Ti6Mn5Pt (space group Immm), (100) surface, ending in Ti6Mn5Pt over Ti6Mn5Pt by DFT (r2SCAN) => WF 4.36 eV
wurtzite ZnO, Mg–S complex (Mg_Zn–S_O) by PBE0 => metastable transition level ε(2+/+) measured from the VBM 0.49 eV, metastable transition level ε(+/0) measured from the VBM 0.37 eV
2H-WSe2 (space group P63/mmc), Cl on Se's site next to Ta on W's site by DFT (r2SCAN) => binding energy Eb (> 0 is attractive) for Cl_Se^+ + Ta_W^- -> (Cl_Se-Ta_W)^0 0.67 eV
TaCsB2O6 (space group Pmn2_1) by r2SCAN with HSE06 band edges (remark: only lower bounds) => p-type doping limit above the VBM 1.58 eV, n-type pinning energy below the conduction band minimum 0.21 eV
InP, Si migration by the interstitial mechanism, zinc-blende, charge +2 by RPA+ on HSE06's orbitals => migration energy barrier for 3D percolation 1.15 eV
Au2O3 (space group Fdd2), F-for-O substitution, 8a site at (0, 0, 0.06) by DD-RSH-CAM => transition level ε(+/0) measured from the VBM 1.83 eV, donor ionization energy (+/0) 1.25 eV, acceptor ionization energy (0/-) 2.27 eV, transition level ε(0/-) measured down from the CBM 0.81 eV
h-BN (space group P6_3/mmc), Ta interstitial, in the growth limit that most favours this defect by r2SCAN+rVV10 with HSE06 band edges => E_form at the VBM (q = +3) 2.37 eV, E_form at the VBM (q = +2) 1.94 eV, E_form at the VBM (q = +1) 3.92 eV, E_form at the VBM (q = 0) 6.91 eV, E_form at the VBM (q = -1) 11.44 eV
half-Heusler SnAuSc (space group F-43m), H interstitial, in the growth limit that most favours this defect by r2SCAN with HSE06 band edges => E_form at the VBM (q = +1) 1.82 eV, E_form at the VBM (q = 0) 1.84 eV, E_form at the VBM (q = -1) 1.87 eV